First-principles data

formula  space group  system  measured  theory  result
O₅Tl₅V  I4̄  -  -  r²SCAN+rVV10  ρ_calc 8.16 g/cm^3; ΔE vs. competing phases 91 meV/atom; cohesive energy Ec 4.14 eV/atom
NiPSe  Pbcn  -  -  r²SCAN+rVV10  ρ_calc 5.46 g/cm^3; ΔE vs. competing phases 46 meV/atom; cohesive energy Ec 4.07 eV/atom
α-AgO₃V  -  -  AgO3V (orthorhombic): density = 5200 kg/m³  r²SCAN+rVV10  ρ_calc 4.94 g/cm^3; cohesive energy Ec 5.19 eV/atom
BaS₄Zn₃  I4̄2m  -  -  DFT-r2SCAN  ρ_calc 4.29 g/cm^3; ΔE vs. competing phases 168 meV/atom; cohesive energy Ec 3.46 eV/atom
wurtsalt N₂ZnZr  -  -  -  DFT-r2SCAN  ρ_calc 6.24 g/cm^3; ΔE vs. competing phases -57 meV/atom; cohesive energy Ec 5.31 eV/atom
BiTiW₈  I4/mmm  without spin polarization  -  DFT-r2SCAN  ρ_calc 16.09 g/cm^3; cohesive energy Ec 7.08 eV/atom; density of states at the Fermi level 0.581 per eV per atom
Ge₃Ni  Im3̄  -  -  DFT-PBEsol  ρ_calc 6.50 g/cm^3; ΔE vs. competing phases 161 meV/atom; density of states at the Fermi level 0.42 per eV per atom
Ge2Po3  R-3m  -  -  DFT-r2SCAN  ρ_calc 8.59 g/cm^3; ΔE vs. competing phases 141 meV/atom; cohesive energy Ec 2.73 eV/atom; density of states at the Fermi level 0.60 per eV per atom
La₄O₁₂Ti₃  R3̄  -  -  DFT-r2SCAN  ρ_calc 6.32 g/cm^3; ΔE vs. competing phases 9 meV/atom; cohesive energy Ec 7.01 eV/atom
BaHg₃Po₄  I4̄2m  -  -  r²SCAN+rVV10  ρ_calc 9.07 g/cm^3; ΔE vs. competing phases 79 meV/atom; cohesive energy Ec 2.20 eV/atom; density of states at the Fermi level 0.26 per eV per atom
MnO₃Tl₃  P1̄  -  -  r²SCAN+U  ρ_calc 8.07 g/cm^3; ΔE vs. competing phases 49 meV/atom
ScAl4Ti5N10  P3m1  -  -  DFT-r2SCAN  ρ_calc 4.40 g/cm^3; ΔE vs. competing phases 77 meV/atom; cohesive energy Ec 6.25 eV/atom; density of states at the Fermi level 0.23 per eV per atom
ZrNb3Zn  P4mm  -  -  DFT-r2SCAN  ρ_calc 7.94 g/cm^3; ΔE vs. competing phases 33 meV/atom; cohesive energy Ec 5.39 eV/atom; density of states at the Fermi level 0.98 per eV per atom
zinc blende MgSe  -  -  MgSe (cubic): density = 4.2 g/cm³; MgSe (phase not stated): cohesive energy = 662 kJ/mol (heats of formation)  r²SCAN+rVV10  ρ_calc 3.30 g/cm^3; cohesive energy Ec 3.71 eV/atom
Be₃MgTe₄  P2₁  -  -  r²SCAN+rVV10  ρ_calc 4.67 g/cm^3; cohesive energy Ec 3.48 eV/atom
As₉P₂Rb₃  Pbcn  -  -  r²SCAN+rVV10  ρ_calc 3.74 g/cm^3; ΔE vs. competing phases 24 meV/atom; cohesive energy Ec 2.97 eV/atom